Simulation summary

compound & space group & case & method & remark & result & experimental value \\
\hline
PuOsB4 & Cmmm & neutral Vac_Pu, 24-site supercell & DFT-LDA & not the ground state & density of states within about 0.4 eV of the Fermi level 0.779 states/eV per atom; spin polarisation near the Fermi level 72.98 %; net spin moment of the cell 12.79 μB; largest spin moment on one atom 3.986 μB & - \\
(1 1 0) Pd2Ag2Al surface & I4/mmm & t_film = 6.1 Å & r2SCAN+SOC & doubtful & density of states within about 0.2 eV of the Fermi level 0.256 states/eV per atom & - \\
CaPtPdGa2 & I-4m2 & - & DFT (r2SCAN) & - & lattice constant a 4.188 Å; lattice constant c 10.61 Å & - \\
Ga6P4AsSb & Pm & neutral Vac_P (site 4 of 4), 24-atom supercell, referenced to the pure elements & r2SCAN+D4+SOC & - & formation energy 3.46 eV & - \\
Hg4S2SeTe & Amm2 & - & DFT (r2SCAN) & - & volume 29.3 Å³ per atom & - \\
La2AgGa2 & P4/mbm & - & MS-B86bl & doubtful: it includes the strain energy of another functional's geometry & formation energy -0.52 eV per atom & - \\
(0 0 1) AlP surface & P42/mnm & t_film = 15.6 Å & WC & - & theoretical smallest direct gap 1.812 eV & bulk AlP (phase not stated): smallest direct gap 3.62 eV (77 K) \\
(1 0 1) Hf2Ti4In2C surface & I4/mmm & t_film = 4.9 Å & vdW-DF3-opt2 & - & work function 4.06 eV & - \\
Hf2Se3 & R-3 & S substituting for Se, 8.33% S & DFT (r2SCAN) & - & density of states within about 0.4 eV of the Fermi level 0.387 states/eV per atom & - \\
NdAlSiGe & P3m1 & - & MACE-MPA-0 (machine-learned potential) & - & volume 21.5 Å³ per atom & - \\
ZrTiV3Ir & R3m & - & BEEF-vdW & - & density of states within about 0.4 eV of the Fermi level 0.892 states/eV per atom; energy of mixing from Zr2V3Ir and Ti2V3Ir in the R-3m structure 6.676 meV/atom & - \\
GaS & R-3m & Ir_S, 1 out of 14 & r2SCAN+rVV10 & - & lattice constant a 3.617 Å; lattice constant c 21.92 Å; mean distance from the doped site to its 3 nearest neighbours 2.375 Å; change in volume per atom -4.244 % & - \\